DFT results

formula  space group  case  theory  remark  energy of substitution [eV]
Pb3ZrTi2O9  Pm  Hf substituting for Ti (5-fold site), 1 in 4  DFT (PBEsol)  doubtful  -1.17